Calculated properties

Formula, Symmetry, Case, Theory, Remark, Surface energy per unit area [J m-2]
marcasite-type OsTe₂, -, "(100) slab, 5.3 Å thick film", r²SCAN, -, 1.72
VHf2NbC4, C2/m, "(010) surface, 6.3 Å film", MACE-MPA-0 (machine-learned potential), -, 2.69
SnV₂, I4/mmm, "(110) slab, 9.1 Å thick film", PET-OMat-S (machine-learned potential), -, 1.30
Cu₂P, Fm3̄m, "(111) slab, 9.4 Å thick film", TM, doubtful: it includes the strain energy of another functional's geometry, 0.96
In₂CaBa₂Sb₄, C2/m, "(010) slab, 10.2 Å thick film", r²SCAN, -, 0.57
AgBa₂O₄, I4/mmm, "(001) slab, 19.3 Å thick film", r²SCAN+rVV10, doubtful: it includes the strain energy of another functional's geometry, 0.67
B11 AgTi, -, "(101) slab, 13.5 Å thick film", MACE-MPA-0 (machine-learned potential), -, 1.48
Ru₄Zr₅Sc, P4/mmm, "(101) slab, 12.7 Å thick film", SG4, doubtful: it includes the strain energy of another functional's geometry, 2.38
PtRu, R3̄m, "(101̄1) slab, 7.0 Å thick film", r²SCAN+SOC, doubtful: it includes the strain energy of another functional's geometry, 2.34
Ni₈Te, I4/mmm, "(001) slab, 3.6 Å thick film", GGA-PBEsol, -, 1.99
BiMgBaH, P4/nmm, "(100) slab, 9.4 Å thick film", GGA-PBEsol, -, 0.63
Ga₂Mo₂Hf, P4/mbm, "(101) slab, 10.6 Å thick film", GGA-PBEsol, -, 2.50
AlCu₂Ni, I4̄m2, "(100) slab, 3.6 Å thick film", DFT-LDA, -, 2.42
RhNb, P4/mmm, "(101) slab, 6.8 Å thick film", HSE, doubtful: it includes the strain energy of another functional's geometry, 2.49
Ti₆CO₂, Pnnm, "(001) slab, 17.8 Å thick film", HSE, doubtful: it includes the strain energy of another functional's geometry, 2.00
Al₃Zr₂, Fdd2, "(100) slab, 4.8 Å thick film", GGA-PBEsol, -, 1.93
CdCaPH, P6₃mc, "(112̄0) slab, 8.4 Å thick film", HISS, doubtful: it includes the strain energy of another functional's geometry, 0.73
AlAuTi, P6₃/mmc, "(112̄0) slab, 4.4 Å thick film", DFT-LDA, doubtful: it includes the strain energy of another functional's geometry, 1.83
Ag2SnTe3, Cmc21, "(110) surface, 20.2 Å film", GGA-PBEsol, -, 0.26
Zn₅Pd, Amm2, "(110) slab, 5.8 Å thick film", rev-vdW-DF2, doubtful: it includes the strain energy of another functional's geometry, 1.21
AgMnBr3, C2/m, "(010) surface, 12.2 Å film", GGA-PBEsol, -, 0.14
SnAuAg, F4̄3m, "(110) slab, 6.8 Å thick film", GGA-PBEsol, -, 0.82
SnCsFBr₂, P2₁/m, "(010) slab, 6.6 Å thick film", PET-MAD-S 1.6 (machine-learned potential), -, 0.22
AgBaSi, P6₃/mmc, "(112̄0) slab, 8.7 Å thick film", PET-OMAD-S (machine-learned potential), -, 0.76